When AlSbO4 [P21/c, monoclinic] (at the lattice parameters of ScSbO4) is calculated with HSE06, the calculated smallest direct gap is 2.384 eV.
When RuSbS [P21/c] is calculated with PBEsol, the shear modulus (Hill average) is 95.96 GPa, the Young's modulus (Hill average) is 237.6 GPa, the Poisson's ratio (Hill average) is 0.238, the longitudinal speed of sound in a polycrystal is 5.977 km/s and the transverse speed of sound in a polycrystal is 3.504 km/s.
We ran PBEsol+SOC on CaOsRuO6 [P312, trigonal] (remark: doubtful: the gap is so narrow that the bands may be crossed or inverted) and found that its calculated smallest direct gap is 0.122 eV.
When GaAl2N3 [Imm2] (at 10 GPa) is calculated with r2SCAN, the longest distance from N to its first shell of neighbours is 1.928 Å and the change in volume is -4.350 %.
We ran HSE06 on Cs2Li2Cd2TeSe3 [C2, monoclinic] and found that its calculated band gap is 2.52 eV.
When HfO2 [Pca21] (-4.5% uniaxial strain along [001]) is calculated with PET-MAD-S 1.6 (machine-learned potential), the energy relative to the unstrained cell is 25.81 meV/atom and the uniaxial stress, positive in tension is -15.72 GPa.
We ran MACE-MPA-0 (machine-learned potential) on MnCo2Al [Fm-3m] (+1.6% biaxial strain in the (001) plane, other dimensions held) and found that its lowest optical phonon at the zone centre (negative if imaginary) is 208.0 cm⁻¹.
We ran GW (G₀W₀@r2SCAN) on KRbLaYTe3S [Pm, monoclinic] and found that its calculated band gap is 2.64 eV.
When CdZrPbO5 [P-1, triclinic] is calculated with BLYP (remark: doubtful: it includes the strain energy of another functional's geometry), the energy of formation is -1.87 eV per atom.
We ran PBEsol+SOC on NbAg2Cu [P4/mmm] (remark: doubtful: a missing or small moment may come from starting with too little spin, or none) and found that its density of states within about 0.2 eV of the Fermi level is 2.045 states/eV per atom.
When HfZr3Ni2Ga6 [R3m] is calculated with SevenNet-0 (machine-learned potential), the volume is 16.2 Å³ per atom.
We ran PBEsol+D3(BJ) on Ag2POF5 [Imm2, orthorhombic] (remark: doubtful: it includes the strain energy of another functional's geometry) and found that its energy of formation is -1.66 eV per atom.
We ran SOGGA11 on LiTaN2 [I-42d] and found that its mean electronic relative permittivity is 6.189, its long-wavelength refractive index (mean over directions) is 2.488 and its birefringence (extraordinary less ordinary index) is 0.237.
We ran PBEsol on LaYCu2O4 [P-6m2] (2 + 2 superlattice) and found that its mean electron mass is 0.96 electron masses.
We ran PBEsol on MgHgS2 [R-3m, rhombohedral] and found that its calculated band gap is 1.57 eV.
When ZnAu [R-3m, rhombohedral] (SL with (m, n) = (2, 2)) is calculated with r2SCAN, the density of states within about 0.4 eV of the Fermi level is 0.282 states/eV per atom, the Drude plasma energy (mean over directions) is 8.130 eV, the Drude plasma energy (in the basal plane) is 8.580 eV, the Drude plasma energy (along c) is 7.145 eV, the resistivity times mean free path, ρλ (mean over directions) is 9.280 10⁻¹⁶ Ω m² and the resistivity times mean free path, ρλ (in the basal plane) is 8.077 10⁻¹⁶ Ω m².
We ran HSE06 on MgMnNi4Au2N2 [I4/mmm, tetragonal] (-2% (100) biaxial strain) (remark: not the ground state; doubtful) and found that its volume is 11.8 Å³ per atom.
We ran GW (G₀W₀@r2SCAN) on Ge4SnSe3Te2 [R3m, rhombohedral] and found that its calculated smallest direct gap is 0.723 eV.
We ran r2SCAN+D3(BJ)-ATM on BaSrHfPtO6 [Cm, monoclinic] and found that its static permittivity is 21.1.
When Pb3Zn2HgTe6 [C2/m] (on the lattice of Pb3Sn2HgTe6) is calculated with HSEsol, the calculated band gap is 0.00 eV.
We ran MACE-MPA-0 (machine-learned potential) on Hf3VC2N2 [P4mm, tetragonal] and found that its elastic constant C44 is 126.3 GPa, its Poisson's ratio (Hill average) is 0.258, its longitudinal speed of sound in a polycrystal is 6.286 km/s, its transverse speed of sound in a polycrystal is 3.591 km/s and its elastic Debye temperature is 526.4 K.
We ran B3LYP on Li2SiSe3 [Imm2, orthorhombic] (at the lattice parameters of Li2GeSe3) and found that its calculated smallest direct gap is 2.116 eV.
When CdB [R-3m, rhombohedral] is calculated with r2SCAN, the volume is 13.7 Å³ per atom.
When VNiIrPt [Pmmm, orthorhombic] is calculated with LDA (VWN), the net moment is 0.04 μB per atom.
We ran v2-sregTM on Hf2MoPd [Fm-3m, cubic] and found that its density of states within about 0.2 eV of the Fermi level is 0.402 states/eV per atom and its mean Fermi velocity is 4.290 10⁵ m/s.
We ran PET-MAD-S 1.6 (machine-learned potential) on SrMgNI [P-3m1, trigonal] and found that its volume is 22.0 Å³ per atom.
When FrK3Br4 [Cmmm, orthorhombic] (at the lattice parameters of FrRb3Br4) is calculated with PBEsol+D4+SOC, the lowest optical phonon at the zone centre (negative if imaginary) is 32.12 cm⁻¹.
When InBN2 [P-4m2, tetragonal] (+1.5% strain applied along the [001] axis) is calculated with mBEEF, the volume is 10.0 Å³ per atom.
We ran r2SCAN on TiZr3O8 [I-42m, tetragonal] and found that its energy of formation is -3.62 eV per atom.
We ran LDA on LaHgBiO [P4/nmm, tetragonal] (remark: doubtful: it includes the strain energy of another functional's geometry) and found that its energy of formation is -1.71 eV per atom.
We ran PBEsol on Ga4SiGe3O14 [R-3m, rhombohedral] and found that its elastic constant C13 is 196.7 GPa, its elastic constant C33 is 411.6 GPa, its elastic constant C44 is 104.6 GPa, its Poisson's ratio (Hill average) is 0.397, its longitudinal speed of sound in a polycrystal is 6.855 km/s and its transverse speed of sound in a polycrystal is 2.831 km/s.
We ran PET-MAD-S 1.6 (machine-learned potential) on NaAuPbTe2 [P2/c, monoclinic] and found that its shear modulus (Hill average) is 9.36 GPa, its Young's modulus (Hill average) is 25.05 GPa, its Poisson's ratio (Hill average) is 0.338, its longitudinal speed of sound in a polycrystal is 2.339 km/s, its transverse speed of sound in a polycrystal is 1.158 km/s and its elastic Debye temperature is 121.3 K.